Computed values

Within r2SCAN meta-GGA, Ti₃Cu₄ [I4/mmm] is found to have a d ln μ/d ln V of the magnetic moment μ of 1.34 and a bulk modulus B of 148 GPa.
Within r2SCAN meta-GGA, WFeB₂ [Amm2] is found to have a d ln μ/d ln V of the magnetic moment μ of 2.24 and a bulk modulus B of 278 GPa.
VZn₂Ga [P4/mmm] was studied in r2SCAN meta-GGA, where its d ln μ/d ln V of the magnetic moment μ equals 5.26 and its bulk modulus B equals 110 GPa.
Within r2SCAN meta-GGA, MnNiRuSi [F-43m] is found to have a d ln μ/d ln V of the magnetic moment μ of 0.38 and a bulk modulus B of 218 GPa.
Within r2SCAN meta-GGA, TbNi₄Au [F4̄3m] (remark: 4f moments left out) is found to have a d ln μ/d ln V of the magnetic moment μ of 1.70 and a bulk modulus B of 160 GPa.
YFe₄Al [F4̄3m] was studied in r2SCAN meta-GGA, where its d ln μ/d ln V of the magnetic moment μ equals 1.05 and its bulk modulus B equals 86.5 GPa.
Within r2SCAN meta-GGA, TiV [Pm] is found to have a d ln μ/d ln V of the magnetic moment μ of 1.84 and a bulk modulus B of 111 GPa.
Within r2SCAN meta-GGA, TiMnP [Pnma] is found to have a d ln μ/d ln V of the magnetic moment μ of 2.46 and a bulk modulus B of 164 GPa.
Al₂Ti₇O₁₅ [P1̄] was studied in r²SCAN+U, where its d ln μ/d ln V of the magnetic moment μ equals 0.40 and its bulk modulus B equals 212 GPa.
Within r2SCAN meta-GGA, V₇Fe₆ [R3̄m] is found to have a d ln μ/d ln V of the magnetic moment μ of 2.65 and a bulk modulus B of 180 GPa.
La₂CoPd₃As₄ [P4̄m2] was studied in r2SCAN meta-GGA, where its d ln μ/d ln V of the magnetic moment μ equals 0.64 and its bulk modulus B equals 112 GPa.
Within r2SCAN meta-GGA, Sb2(PO4)3 [R-3] is found to have a d ln μ/d ln V of the magnetic moment μ of -0.03 and a bulk modulus B of 55.8 GPa.